Simulation summary

With DFT-PBEsol, we obtain for RuCo (Pm) (+1.5% biaxial strain parallel to (001), zero out-of-plane strain) a density of states N(E) averaged over approximately EF ± 0.2 eV of 1.391 states/eV per atom, a spin polarization ratio near the Fermi energy of -11.30 %, a highest spin magnetic moment among all atomic sites of 1.545 μ_B, a strain-induced change in total energy of 11.38 meV per atom and a mean biaxial stress (tension positive) of 9.691 GPa. With PW91, we obtain for IrRhAl (P3m1) a density of states N(E) averaged over approximately EF ± 0.2 eV of 0.850 states/eV per atom and an average band velocity magnitude at EF of 3.449 10⁵ m/s. Calculations on MgCu (P4mm) with DFT-PBEsol (remark: doubtful) yield a density of states N(E) averaged over approximately EF ± 0.2 eV of 0.329 states/eV per atom. With MS2, we obtain for Co2NiSi6 (P-3m1) a density of states N(E) averaged over approximately EF ± 0.2 eV of 0.218 states/eV per atom.